BLYP gives a (110)-oriented surface of antifluorite K2PtCl6 (film 10.3 angstroms in thickness) (remark: doubtful: it includes the strain energy of another functional's geometry) a surface energy of 0.11 J/m².
revPBE+D3 predicts that a (110)-oriented surface of cubic ZnS (film 9.6 angstroms in thickness) (remark: doubtful: it includes the strain energy of another functional's geometry) has a surface energy of 0.72 J/m².
DFT (LDA) predicts that the (010) surface of AlH3 (Pnnm) (7.4 Å film) (remark: doubtful: it includes the strain energy of another functional's geometry) has a surface energy of 0.40 J/m².
MACE-MPA-0 (machine-learned potential) predicts that a (11-20)-oriented surface of SrAlSi (P-6m2) (film 6.4 angstroms in thickness) has a surface energy of 0.91 J/m².
MACE-MPA-0 (machine-learned potential) gives a (100)-oriented surface of Pb2SnSe3 (I4/mmm) (film 8.6 angstroms in thickness) a surface energy of 0.19 J/m².
LAK gives a (100)-oriented surface of Li2GeO3 (Cmc21) (film 14.5 angstroms in thickness) (remark: doubtful: it includes the strain energy of another functional's geometry) a surface energy of 0.73 J/m².
rSCAN gives a (001)-oriented surface of W3Ge2Si4 (C2/m) (film 9.0 angstroms in thickness) (remark: doubtful: it includes the strain energy of another functional's geometry) a surface energy of 2.74 J/m².
PET-OMAD-S (machine-learned potential) gives a (001)-oriented surface of Co2GaAs (P21) (film 9.4 angstroms in thickness) a surface energy of 1.33 J/m².